harmonic transition-state theory on rev-vdW-DF2 gives the reaction N2H4* → 2 NH2* on Rh(111) precovered with 7.9 NH per nm² (1.01 nm² cell) (remark: this method missed its lab check on clean surfaces' barriers; the layer rearranges into a higher form than its reference, and a lower one may exist; the barrier may be too high, as the path starts above the reactants' lowest state) a log10 of the forward rate coefficient in s⁻¹ at 200 °C of 5.0, a log10 of the forward rate coefficient in s⁻¹ at 300 °C of 6.3, a log10 of the forward rate coefficient in s⁻¹ at 400 °C of 7.2 and a base-10 logarithm of the per-site reverse rate constant in s⁻¹ at 300 °C and unit coverages of 3.9.